Relaxed structures from a DFT study of atomic C adsorbed on Rh(211) precovered with 5.6 C per nm²

They can include metastable forms and reference structures, such as a clean host or a free molecule. Learned potentials proposed many of the starting structures, and made any amorphous part.

A slab (C6Rh72), relaxed in rev-vdW-DF2 with the first 36 atoms held:
78
Lattice="10.4379 0 0 -2.0876 10.227 0 0 0 25" pbc="T T F"
Rh 9.394 0.852 6
Rh 7.307 2.557 6
Rh 5.219 4.261 6
Rh 3.131 5.966 6
Rh 1.044 7.67 6
Rh -1.044 9.375 6
Rh 3.479 0 6.778
Rh 1.392 1.704 6.778
Rh -0.696 3.409 6.778
Rh 7.654 5.114 6.778
Rh 5.567 6.818 6.778
Rh 3.479 8.523 6.778
Rh 5.915 0.852 7.556
Rh 3.827 2.557 7.556
Rh 1.74 4.261 7.556
Rh -0.348 5.966 7.556
Rh 8.002 7.67 7.556
Rh 5.915 9.375 7.556
Rh 0 0 8.334
Rh 8.35 1.704 8.334
Rh 6.263 3.409 8.334
Rh 4.175 5.114 8.334
Rh 2.088 6.818 8.334
Rh 0 8.523 8.334
Rh 2.436 0.852 9.112
Rh 0.348 2.557 9.112
Rh 8.698 4.261 9.112
Rh 6.611 5.966 9.112
Rh 4.523 7.67 9.112
Rh 2.436 9.375 9.112
Rh 6.959 0 9.89
Rh 4.871 1.704 9.89
Rh 2.783 3.409 9.89
Rh 0.696 5.114 9.89
Rh -1.392 6.818 9.89
Rh 6.959 8.523 9.89
Rh 9.372 0.826 10.635
Rh 7.3 2.557 10.619
Rh 5.215 4.252 10.62
Rh 3.106 5.939 10.636
Rh 1.039 7.671 10.616
Rh -1.051 9.365 10.621
Rh 1.376 1.685 11.41
Rh 9.721 3.394 11.423
Rh 7.633 5.09 11.444
Rh 5.554 6.787 11.404
Rh 3.459 8.513 11.401
Rh 1.371 10.201 11.432
Rh 5.902 0.811 12.185
Rh 3.783 2.536 12.19
Rh 1.717 4.245 12.2
Rh -0.353 5.921 12.153
Rh 7.972 7.646 12.184
Rh 5.901 9.351 12.187
Rh -0.012 0.08 13.03
Rh 8.422 1.702 13.036
Rh 4.159 5.181 13.044
Rh 2.164 6.824 13.032
Rh 6.266 3.426 13.08
Rh 0.005 8.547 13.062
Rh 0.374 2.537 13.72
Rh 6.586 5.972 13.731
Rh 4.518 7.666 13.708
Rh 8.647 4.189 13.846
Rh 2.393 0.856 13.876
C 6.691 1.62 13.933
C 4.423 3.468 13.941
C 0.419 6.766 13.858
C 8.62 8.629 13.925
Rh 2.469 9.322 13.87
Rh 2.644 3.42 14.644
Rh 6.86 8.441 14.615
Rh 4.941 10.081 14.613
Rh 0.692 5.019 14.729
Rh 9.044 6.727 14.711
Rh 4.916 1.744 14.831
C 3.713 0.264 15.074
C 9.341 4.895 15.41

A slab (C6Rh72), relaxed in rev-vdW-DF2 with the first 36 atoms held:
78
Lattice="10.4379 0 0 -2.0876 10.227 0 0 0 25" pbc="T T F"
Rh 9.394 0.852 6
Rh 7.307 2.557 6
Rh 5.219 4.261 6
Rh 3.131 5.966 6
Rh 1.044 7.67 6
Rh -1.044 9.375 6
Rh 3.479 0 6.778
Rh 1.392 1.704 6.778
Rh -0.696 3.409 6.778
Rh 7.654 5.114 6.778
Rh 5.567 6.818 6.778
Rh 3.479 8.523 6.778
Rh 5.915 0.852 7.556
Rh 3.827 2.557 7.556
Rh 1.74 4.261 7.556
Rh -0.348 5.966 7.556
Rh 8.002 7.67 7.556
Rh 5.915 9.375 7.556
Rh 0 0 8.334
Rh 8.35 1.704 8.334
Rh 6.263 3.409 8.334
Rh 4.175 5.114 8.334
Rh 2.088 6.818 8.334
Rh 0 8.523 8.334
Rh 2.436 0.852 9.112
Rh 0.348 2.557 9.112
Rh 8.698 4.261 9.112
Rh 6.611 5.966 9.112
Rh 4.523 7.67 9.112
Rh 2.436 9.375 9.112
Rh 6.959 0 9.89
Rh 4.871 1.704 9.89
Rh 2.783 3.409 9.89
Rh 0.696 5.114 9.89
Rh -1.392 6.818 9.89
Rh 6.959 8.523 9.89
Rh 9.393 0.851 10.616
Rh 7.285 2.53 10.638
Rh 5.218 4.26 10.616
Rh 3.109 5.939 10.638
Rh 1.043 7.669 10.616
Rh -1.066 9.348 10.638
Rh 1.377 1.695 11.418
Rh 9.736 3.392 11.418
Rh 7.639 5.104 11.418
Rh 5.561 6.801 11.418
Rh 3.464 8.513 11.418
Rh 1.386 10.21 11.418
Rh 5.893 0.825 12.217
Rh 3.809 2.534 12.176
Rh 1.717 4.234 12.218
Rh -0.367 5.943 12.177
Rh 7.98 7.643 12.217
Rh 5.896 9.352 12.176
Rh 8.331 1.746 13.032
Rh 6.307 3.398 13.032
Rh 4.156 5.155 13.032
Rh 2.132 6.807 13.032
Rh -0.019 8.564 13.032
Rh -2.043 10.216 13.032
Rh 0.346 2.555 13.695
Rh 6.609 5.964 13.695
Rh 2.434 9.373 13.695
Rh 2.374 0.778 13.805
Rh 8.637 4.187 13.805
Rh 4.462 7.596 13.805
C 8.733 0.042 13.9
C 4.557 3.451 13.9
C 0.382 6.86 13.9
Rh 4.865 1.643 14.696
Rh 2.723 3.392 14.695
Rh 0.69 5.052 14.696
Rh 8.986 6.801 14.695
Rh 6.953 8.461 14.696
Rh 4.811 10.21 14.695
C 3.055 1.613 15.336
C 9.318 5.022 15.336
C 5.143 8.431 15.336

A slab (C6Rh72), relaxed in rev-vdW-DF2 with the first 36 atoms held:
78
Lattice="10.4379 0 0 -2.0876 10.227 0 0 0 25" pbc="T T F"
Rh 9.394 0.852 6
Rh 7.307 2.557 6
Rh 5.219 4.261 6
Rh 3.131 5.966 6
Rh 1.044 7.67 6
Rh -1.044 9.375 6
Rh 3.479 0 6.778
Rh 1.392 1.704 6.778
Rh -0.696 3.409 6.778
Rh 7.654 5.114 6.778
Rh 5.567 6.818 6.778
Rh 3.479 8.523 6.778
Rh 5.915 0.852 7.556
Rh 3.827 2.557 7.556
Rh 1.74 4.261 7.556
Rh -0.348 5.966 7.556
Rh 8.002 7.67 7.556
Rh 5.915 9.375 7.556
Rh 0 0 8.334
Rh 8.35 1.704 8.334
Rh 6.263 3.409 8.334
Rh 4.175 5.114 8.334
Rh 2.088 6.818 8.334
Rh 0 8.523 8.334
Rh 2.436 0.852 9.112
Rh 0.348 2.557 9.112
Rh 8.698 4.261 9.112
Rh 6.611 5.966 9.112
Rh 4.523 7.67 9.112
Rh 2.436 9.375 9.112
Rh 6.959 0 9.89
Rh 4.871 1.704 9.89
Rh 2.783 3.409 9.89
Rh 0.696 5.114 9.89
Rh -1.392 6.818 9.89
Rh 6.959 8.523 9.89
Rh 9.389 0.845 10.624
Rh 7.283 2.529 10.642
Rh 5.214 4.255 10.62
Rh 3.113 5.941 10.636
Rh 1.03 7.666 10.622
Rh -1.049 9.367 10.627
Rh 1.38 1.689 11.414
Rh 9.722 3.381 11.42
Rh 7.636 5.086 11.433
Rh 5.545 6.787 11.422
Rh 3.455 8.508 11.414
Rh 1.364 10.211 11.422
Rh 5.883 0.84 12.183
Rh 3.794 2.551 12.195
Rh 1.736 4.244 12.172
Rh -0.353 5.905 12.198
Rh 7.965 7.622 12.183
Rh 5.874 9.348 12.169
Rh 8.319 1.782 13.039
Rh 6.299 3.412 13.021
Rh 4.16 5.18 13.042
Rh 2.167 6.831 13.033
Rh 0.019 0.047 13.065
Rh 0.024 8.52 13.1
Rh 2.426 9.398 13.702
Rh 2.466 0.886 13.822
Rh 0.363 2.599 13.783
Rh 4.519 7.665 13.764
C 8.59 0.045 13.885
C 4.533 3.43 13.908
Rh 8.729 4.205 13.865
Rh 6.54 5.985 13.873
C 0.449 6.672 13.947
C 8.621 8.474 13.906
Rh 6.8 0.001 14.6
Rh 4.859 1.627 14.601
Rh 0.936 4.966 14.624
C 1.991 2.475 14.774
Rh 6.861 8.532 14.75
Rh -1.32 6.815 14.866
C 7.86 5.373 15.055
Rh 3.169 3.811 15.256

A slab (C6Rh72), relaxed in rev-vdW-DF2 with the first 36 atoms held:
78
Lattice="10.4379 0 0 -2.0876 10.227 0 0 0 25" pbc="T T F"
Rh 9.394 0.852 6
Rh 7.307 2.557 6
Rh 5.219 4.261 6
Rh 3.131 5.966 6
Rh 1.044 7.67 6
Rh -1.044 9.375 6
Rh 3.479 0 6.778
Rh 1.392 1.704 6.778
Rh -0.696 3.409 6.778
Rh 7.654 5.114 6.778
Rh 5.567 6.818 6.778
Rh 3.479 8.523 6.778
Rh 5.915 0.852 7.556
Rh 3.827 2.557 7.556
Rh 1.74 4.261 7.556
Rh -0.348 5.966 7.556
Rh 8.002 7.67 7.556
Rh 5.915 9.375 7.556
Rh 0 0 8.334
Rh 8.35 1.704 8.334
Rh 6.263 3.409 8.334
Rh 4.175 5.114 8.334
Rh 2.088 6.818 8.334
Rh 0 8.523 8.334
Rh 2.436 0.852 9.112
Rh 0.348 2.557 9.112
Rh 8.698 4.261 9.112
Rh 6.611 5.966 9.112
Rh 4.523 7.67 9.112
Rh 2.436 9.375 9.112
Rh 6.959 0 9.89
Rh 4.871 1.704 9.89
Rh 2.783 3.409 9.89
Rh 0.696 5.114 9.89
Rh -1.392 6.818 9.89
Rh 6.959 8.523 9.89
Rh 9.396 0.858 10.616
Rh 7.286 2.533 10.641
Rh 5.215 4.258 10.618
Rh 3.116 5.942 10.637
Rh 1.044 7.671 10.615
Rh -1.065 9.347 10.637
Rh 1.373 1.696 11.418
Rh 9.732 3.397 11.418
Rh 7.633 5.095 11.425
Rh 5.561 6.803 11.413
Rh 3.469 8.51 11.417
Rh 1.378 10.211 11.407
Rh 5.902 0.827 12.194
Rh 3.799 2.537 12.202
Rh 1.711 4.255 12.201
Rh -0.37 5.947 12.177
Rh 7.976 7.637 12.208
Rh 5.897 9.352 12.167
Rh 8.341 1.754 13.029
Rh 6.3 3.405 13.042
Rh 4.162 5.144 13.024
Rh 2.134 6.809 13.026
Rh -0.016 8.584 13.026
Rh -2.042 10.209 13.006
Rh 6.597 5.965 13.692
Rh 2.423 9.398 13.694
Rh 2.446 0.767 13.845
Rh 0.315 2.555 13.822
Rh 8.639 4.195 13.811
Rh 4.452 7.593 13.801
C 8.748 0.039 13.879
C 0.381 6.892 13.894
C 4.543 3.431 13.976
Rh 4.899 1.612 14.58
Rh 0.67 5.126 14.715
Rh 8.962 6.842 14.68
Rh 6.938 8.469 14.69
Rh 4.808 10.223 14.668
Rh 2.736 3.525 14.769
C 1.667 1.998 15.024
C 9.297 5.077 15.334
C 5.126 8.444 15.323

A slab (C7Rh72), relaxed in rev-vdW-DF2 with the first 36 atoms held:
79
Lattice="10.4379 0 0 -2.0876 10.227 0 0 0 22.5" pbc="T T F"
Rh 9.394 0.852 6
Rh 7.307 2.557 6
Rh 5.219 4.261 6
Rh 3.131 5.966 6
Rh 1.044 7.67 6
Rh -1.044 9.375 6
Rh 3.479 0 6.778
Rh 1.392 1.704 6.778
Rh -0.696 3.409 6.778
Rh 7.654 5.114 6.778
Rh 5.567 6.818 6.778
Rh 3.479 8.523 6.778
Rh 5.915 0.852 7.556
Rh 3.827 2.557 7.556
Rh 1.74 4.261 7.556
Rh -0.348 5.966 7.556
Rh 8.002 7.67 7.556
Rh 5.915 9.375 7.556
Rh 0 0 8.334
Rh 8.35 1.704 8.334
Rh 6.263 3.409 8.334
Rh 4.175 5.114 8.334
Rh 2.088 6.818 8.334
Rh 0 8.523 8.334
Rh 2.436 0.852 9.112
Rh 0.348 2.557 9.112
Rh 8.698 4.261 9.112
Rh 6.611 5.966 9.112
Rh 4.523 7.67 9.112
Rh 2.436 9.375 9.112
Rh 6.959 0 9.89
Rh 4.871 1.704 9.89
Rh 2.783 3.409 9.89
Rh 0.696 5.114 9.89
Rh -1.392 6.818 9.89
Rh 6.959 8.523 9.89
Rh 9.384 0.841 10.623
Rh 7.282 2.532 10.632
Rh 5.211 4.259 10.621
Rh 3.113 5.941 10.638
Rh 1.029 7.673 10.625
Rh -1.052 9.366 10.631
Rh 1.373 1.686 11.419
Rh 9.724 3.386 11.41
Rh 7.634 5.088 11.436
Rh 5.54 6.792 11.426
Rh 3.451 8.521 11.418
Rh 1.36 10.209 11.436
Rh 5.889 0.842 12.197
Rh 3.793 2.535 12.196
Rh 1.732 4.241 12.175
Rh -0.358 5.907 12.192
Rh 7.95 7.624 12.182
Rh 5.85 9.356 12.199
Rh 8.311 1.805 13.009
Rh 6.292 3.418 13.013
Rh 4.152 5.168 13.033
Rh 2.151 6.824 13.01
Rh -0.001 0.06 13.069
Rh 0.007 8.528 13.1
Rh 2.467 0.896 13.825
Rh 0.345 2.61 13.783
Rh 4.528 7.68 13.833
Rh 2.41 9.435 13.787
C 8.546 0.08 13.882
C 4.519 3.422 13.909
Rh 8.716 4.223 13.864
Rh 6.536 5.999 13.867
C 0.44 6.689 13.928
C 8.601 8.484 13.906
Rh 4.909 1.687 14.633
Rh 0.91 4.984 14.625
C 1.966 2.471 14.782
Rh 6.861 8.596 14.756
C 3.991 9.228 14.818
Rh -1.326 6.829 14.864
Rh 7.121 0.48 15.149
C 7.857 5.393 15.06
Rh 3.131 3.821 15.235

A slab (C7Rh72), relaxed in rev-vdW-DF2 with the first 36 atoms held:
79
Lattice="10.4379 0 0 -2.0876 10.227 0 0 0 22.5" pbc="T T F"
Rh 9.394 0.852 6
Rh 7.307 2.557 6
Rh 5.219 4.261 6
Rh 3.131 5.966 6
Rh 1.044 7.67 6
Rh -1.044 9.375 6
Rh 3.479 0 6.778
Rh 1.392 1.704 6.778
Rh -0.696 3.409 6.778
Rh 7.654 5.114 6.778
Rh 5.567 6.818 6.778
Rh 3.479 8.523 6.778
Rh 5.915 0.852 7.556
Rh 3.827 2.557 7.556
Rh 1.74 4.261 7.556
Rh -0.348 5.966 7.556
Rh 8.002 7.67 7.556
Rh 5.915 9.375 7.556
Rh 0 0 8.334
Rh 8.35 1.704 8.334
Rh 6.263 3.409 8.334
Rh 4.175 5.114 8.334
Rh 2.088 6.818 8.334
Rh 0 8.523 8.334
Rh 2.436 0.852 9.112
Rh 0.348 2.557 9.112
Rh 8.698 4.261 9.112
Rh 6.611 5.966 9.112
Rh 4.523 7.67 9.112
Rh 2.436 9.375 9.112
Rh 6.959 0 9.89
Rh 4.871 1.704 9.89
Rh 2.783 3.409 9.89
Rh 0.696 5.114 9.89
Rh -1.392 6.818 9.89
Rh 6.959 8.523 9.89
Rh 9.388 0.849 10.622
Rh 7.301 2.549 10.616
Rh 5.2 4.235 10.633
Rh 3.133 5.97 10.613
Rh 1.025 7.641 10.639
Rh -1.052 9.373 10.622
Rh 1.37 1.683 11.434
Rh 9.728 3.389 11.429
Rh 7.644 5.094 11.406
Rh 5.554 6.802 11.425
Rh 3.461 8.512 11.409
Rh 1.36 10.219 11.423
Rh 5.856 0.834 12.206
Rh 3.799 2.548 12.209
Rh 1.726 4.241 12.169
Rh -0.356 5.934 12.192
Rh 7.984 7.62 12.19
Rh 5.869 9.335 12.182
Rh 6.239 3.483 13.031
Rh 4.229 5.108 13.006
Rh 2.091 6.883 13.019
Rh 0.059 8.501 13.023
Rh 0.028 0.009 13.09
Rh 8.35 1.765 13.067
Rh 8.672 4.309 13.706
Rh 2.426 0.869 13.83
Rh 0.31 2.513 13.812
Rh 2.457 9.3 13.836
C 6.474 1.769 13.926
C 2.495 5.186 13.877
Rh 6.606 5.912 13.877
Rh 4.479 7.685 13.853
C -1.651 8.411 13.922
C 6.522 10.192 13.899
Rh 2.745 3.445 14.73
Rh 0.629 5.139 14.661
Rh -1.351 6.675 14.654
Rh 6.878 0.039 14.762
Rh 4.804 1.924 14.911
Rh 7.019 8.55 14.88
C 3.812 0.344 15.009
C 5.78 7.104 15.08
C 0.935 3.378 15.35

A slab (C7Rh72), relaxed in rev-vdW-DF2 with the first 36 atoms held:
79
Lattice="10.4379 0 0 -2.0876 10.227 0 0 0 22.5" pbc="T T F"
Rh 9.394 0.852 6
Rh 7.307 2.557 6
Rh 5.219 4.261 6
Rh 3.131 5.966 6
Rh 1.044 7.67 6
Rh -1.044 9.375 6
Rh 3.479 0 6.778
Rh 1.392 1.704 6.778
Rh -0.696 3.409 6.778
Rh 7.654 5.114 6.778
Rh 5.567 6.818 6.778
Rh 3.479 8.523 6.778
Rh 5.915 0.852 7.556
Rh 3.827 2.557 7.556
Rh 1.74 4.261 7.556
Rh -0.348 5.966 7.556
Rh 8.002 7.67 7.556
Rh 5.915 9.375 7.556
Rh 0 0 8.334
Rh 8.35 1.704 8.334
Rh 6.263 3.409 8.334
Rh 4.175 5.114 8.334
Rh 2.088 6.818 8.334
Rh 0 8.523 8.334
Rh 2.436 0.852 9.112
Rh 0.348 2.557 9.112
Rh 8.698 4.261 9.112
Rh 6.611 5.966 9.112
Rh 4.523 7.67 9.112
Rh 2.436 9.375 9.112
Rh 6.959 0 9.89
Rh 4.871 1.704 9.89
Rh 2.783 3.409 9.89
Rh 0.696 5.114 9.89
Rh -1.392 6.818 9.89
Rh 6.959 8.523 9.89
Rh 9.391 0.845 10.62
Rh 7.287 2.527 10.639
Rh 5.211 4.258 10.619
Rh 3.122 5.959 10.623
Rh 1.034 7.659 10.624
Rh -1.05 9.365 10.621
Rh 1.383 1.682 11.424
Rh 9.722 3.38 11.415
Rh 7.63 5.095 11.426
Rh 5.536 6.785 11.435
Rh 3.463 8.505 11.412
Rh 1.363 10.201 11.417
Rh 5.898 0.833 12.186
Rh 3.81 2.516 12.191
Rh 1.701 4.215 12.195
Rh -0.385 5.912 12.199
Rh 7.958 7.622 12.184
Rh 5.88 9.348 12.166
Rh 8.34 1.78 13.049
Rh 6.33 3.404 13.017
Rh 0.012 0.045 13.05
Rh 4.216 5.133 13.099
Rh 2.129 6.865 13.083
Rh 0.01 8.555 13.114
Rh 2.433 9.402 13.71
Rh 4.551 7.674 13.761
C 8.606 0.035 13.89
Rh 2.468 0.828 13.88
Rh 0.302 2.581 13.862
C 4.629 3.301 13.915
Rh 8.713 4.211 13.877
C 2.381 5.043 13.907
Rh 6.57 5.998 13.882
C 0.303 6.725 13.908
C 8.559 8.495 13.892
Rh 4.935 1.561 14.645
Rh 4.739 10.174 14.607
Rh 0.675 5.067 14.846
Rh 6.843 8.537 14.81
Rh 2.906 3.451 14.948
Rh -1.375 6.897 14.967
C 1.641 2.026 15.066
C 7.88 5.398 15.085

A slab (C7Rh72), relaxed in rev-vdW-DF2 with the first 36 atoms held:
79
Lattice="10.4379 0 0 -2.0876 10.227 0 0 0 22.5" pbc="T T F"
Rh 9.394 0.852 6
Rh 7.307 2.557 6
Rh 5.219 4.261 6
Rh 3.131 5.966 6
Rh 1.044 7.67 6
Rh -1.044 9.375 6
Rh 3.479 0 6.778
Rh 1.392 1.704 6.778
Rh -0.696 3.409 6.778
Rh 7.654 5.114 6.778
Rh 5.567 6.818 6.778
Rh 3.479 8.523 6.778
Rh 5.915 0.852 7.556
Rh 3.827 2.557 7.556
Rh 1.74 4.261 7.556
Rh -0.348 5.966 7.556
Rh 8.002 7.67 7.556
Rh 5.915 9.375 7.556
Rh 0 0 8.334
Rh 8.35 1.704 8.334
Rh 6.263 3.409 8.334
Rh 4.175 5.114 8.334
Rh 2.088 6.818 8.334
Rh 0 8.523 8.334
Rh 2.436 0.852 9.112
Rh 0.348 2.557 9.112
Rh 8.698 4.261 9.112
Rh 6.611 5.966 9.112
Rh 4.523 7.67 9.112
Rh 2.436 9.375 9.112
Rh 6.959 0 9.89
Rh 4.871 1.704 9.89
Rh 2.783 3.409 9.89
Rh 0.696 5.114 9.89
Rh -1.392 6.818 9.89
Rh 6.959 8.523 9.89
Rh 9.389 0.844 10.616
Rh 7.288 2.53 10.633
Rh 5.221 4.265 10.613
Rh 3.113 5.937 10.639
Rh 1.036 7.669 10.623
Rh -1.049 9.371 10.622
Rh 1.378 1.684 11.43
Rh 9.732 3.389 11.407
Rh 7.641 5.097 11.425
Rh 5.549 6.807 11.409
Rh 3.448 8.514 11.423
Rh 1.37 10.205 11.434
Rh 5.885 0.845 12.208
Rh 3.813 2.537 12.169
Rh 1.731 4.229 12.192
Rh -0.367 5.915 12.189
Rh 7.957 7.63 12.182
Rh 5.856 9.358 12.207
Rh 8.327 1.78 13.031
Rh 6.316 3.403 13.006
Rh 4.179 5.179 13.018
Rh 2.146 6.796 13.024
Rh -0.001 0.06 13.067
Rh 0.028 8.531 13.091
Rh 0.322 2.604 13.706
Rh 2.397 0.809 13.813
Rh 4.546 7.594 13.836
Rh 2.426 9.391 13.83
C 8.562 0.067 13.927
C 4.583 3.482 13.877
Rh 8.693 4.208 13.879
Rh 6.567 5.981 13.854
C 0.435 6.704 13.92
C 8.611 8.488 13.901
Rh 4.83 1.741 14.731
Rh 2.716 3.438 14.661
Rh 0.735 4.97 14.656
Rh 6.878 8.563 14.761
Rh 6.888 0.22 14.905
Rh -1.331 6.844 14.881
C 3.812 8.864 15.008
C 7.866 5.398 15.084
C 3.02 1.676 15.35

A slab (C7Rh72), relaxed in rev-vdW-DF2 with the first 36 atoms held:
79
Lattice="10.4379 0 0 -2.0876 10.227 0 0 0 22.5" pbc="T T F"
Rh 9.394 0.852 6
Rh 7.307 2.557 6
Rh 5.219 4.261 6
Rh 3.131 5.966 6
Rh 1.044 7.67 6
Rh -1.044 9.375 6
Rh 3.479 0 6.778
Rh 1.392 1.704 6.778
Rh -0.696 3.409 6.778
Rh 7.654 5.114 6.778
Rh 5.567 6.818 6.778
Rh 3.479 8.523 6.778
Rh 5.915 0.852 7.556
Rh 3.827 2.557 7.556
Rh 1.74 4.261 7.556
Rh -0.348 5.966 7.556
Rh 8.002 7.67 7.556
Rh 5.915 9.375 7.556
Rh 0 0 8.334
Rh 8.35 1.704 8.334
Rh 6.263 3.409 8.334
Rh 4.175 5.114 8.334
Rh 2.088 6.818 8.334
Rh 0 8.523 8.334
Rh 2.436 0.852 9.112
Rh 0.348 2.557 9.112
Rh 8.698 4.261 9.112
Rh 6.611 5.966 9.112
Rh 4.523 7.67 9.112
Rh 2.436 9.375 9.112
Rh 6.959 0 9.89
Rh 4.871 1.704 9.89
Rh 2.783 3.409 9.89
Rh 0.696 5.114 9.89
Rh -1.392 6.818 9.89
Rh 6.959 8.523 9.89
Rh 9.392 0.843 10.622
Rh 7.286 2.526 10.64
Rh 5.211 4.256 10.619
Rh 3.12 5.956 10.624
Rh 1.034 7.658 10.628
Rh -1.047 9.364 10.626
Rh 1.384 1.681 11.426
Rh 9.723 3.378 11.421
Rh 7.63 5.092 11.428
Rh 5.543 6.794 11.424
Rh 3.459 8.501 11.416
Rh 1.369 10.202 11.417
Rh 5.89 0.834 12.184
Rh 3.804 2.523 12.202
Rh 1.713 4.204 12.204
Rh -0.382 5.904 12.196
Rh 7.96 7.625 12.183
Rh 5.878 9.35 12.168
Rh 8.326 1.774 13.041
Rh 6.319 3.399 13.023
Rh 0.013 0.045 13.06
Rh 4.234 5.143 13.076
Rh 2.134 6.842 13.094
Rh 0.01 8.529 13.118
Rh 2.426 9.4 13.707
Rh 2.467 0.853 13.844
Rh 0.343 2.587 13.841
Rh 4.547 7.679 13.762
C 8.595 0.039 13.889
C 4.602 3.318 13.923
Rh 8.724 4.199 13.873
C 2.426 4.995 13.91
Rh 6.574 5.999 13.882
C 0.317 6.69 13.917
C 8.571 8.491 13.899
Rh 4.722 10.198 14.608
Rh 4.88 1.573 14.65
Rh 0.725 5.027 14.843
Rh 6.844 8.543 14.797
C 1.87 2.283 14.923
Rh -1.377 6.859 14.936
C 7.867 5.366 15.085
Rh 3.096 3.662 15.229

A slab (C6Rh72), relaxed in rev-vdW-DF2 with the first 36 atoms held:
78
Lattice="10.4379 0 0 -2.0876 10.227 0 0 0 22.5" pbc="T T F"
Rh 9.394 0.852 6
Rh 7.307 2.557 6
Rh 5.219 4.261 6
Rh 3.131 5.966 6
Rh 1.044 7.67 6
Rh -1.044 9.375 6
Rh 3.479 0 6.778
Rh 1.392 1.704 6.778
Rh -0.696 3.409 6.778
Rh 7.654 5.114 6.778
Rh 5.567 6.818 6.778
Rh 3.479 8.523 6.778
Rh 5.915 0.852 7.556
Rh 3.827 2.557 7.556
Rh 1.74 4.261 7.556
Rh -0.348 5.966 7.556
Rh 8.002 7.67 7.556
Rh 5.915 9.375 7.556
Rh 0 0 8.334
Rh 8.35 1.704 8.334
Rh 6.263 3.409 8.334
Rh 4.175 5.114 8.334
Rh 2.088 6.818 8.334
Rh 0 8.523 8.334
Rh 2.436 0.852 9.112
Rh 0.348 2.557 9.112
Rh 8.698 4.261 9.112
Rh 6.611 5.966 9.112
Rh 4.523 7.67 9.112
Rh 2.436 9.375 9.112
Rh 6.959 0 9.89
Rh 4.871 1.704 9.89
Rh 2.783 3.409 9.89
Rh 0.696 5.114 9.89
Rh -1.392 6.818 9.89
Rh 6.959 8.523 9.89
Rh 9.39 0.845 10.624
Rh 7.283 2.529 10.642
Rh 5.214 4.254 10.62
Rh 3.113 5.941 10.636
Rh 1.03 7.667 10.622
Rh -1.049 9.367 10.627
Rh 1.38 1.689 11.414
Rh 9.722 3.381 11.42
Rh 7.636 5.086 11.433
Rh 5.545 6.787 11.422
Rh 3.455 8.508 11.415
Rh 1.364 10.211 11.423
Rh 5.883 0.841 12.183
Rh 3.793 2.551 12.196
Rh 1.736 4.245 12.172
Rh -0.353 5.905 12.198
Rh 7.965 7.623 12.182
Rh 5.874 9.348 12.169
Rh 8.32 1.783 13.04
Rh 6.299 3.412 13.021
Rh 4.161 5.18 13.041
Rh 2.167 6.831 13.034
Rh 0.019 0.047 13.066
Rh 0.024 8.52 13.1
Rh 2.426 9.399 13.702
Rh 2.466 0.885 13.823
Rh 0.365 2.599 13.783
Rh 4.52 7.665 13.764
C 8.589 0.044 13.885
C 4.533 3.43 13.906
Rh 8.728 4.207 13.866
Rh 6.541 5.985 13.874
C 0.45 6.672 13.947
C 8.62 8.473 13.905
Rh 6.8 0.001 14.6
Rh 4.859 1.626 14.6
Rh 0.934 4.966 14.626
C 1.994 2.476 14.772
Rh 6.86 8.532 14.751
Rh -1.318 6.817 14.868
C 7.862 5.377 15.057
Rh 3.171 3.813 15.254
